DFT results

| Crystal | Symmetry | Case | Method | Electron affinity (EA) [eV] |
|---|---|---|---|---|
| Ba2AuP | Fm-3m | (110) surface, 8.3 Å film | r2SCAN+D3(BJ)-ATM+SOC | 2.51 |
| pyrite-type O2Pb | Pa-3 | (110) slab, 3.8 Å thick film | GGA-PBEsol | 6.49 |
| VSe2 | Cmce | sheet, 1 layer | HSE06+D3(BJ) | 5.38 |
| BiLa2N | P4/nmm | (100) slab, 4.8 Å thick film | GGA-PBEsol | 2.42 |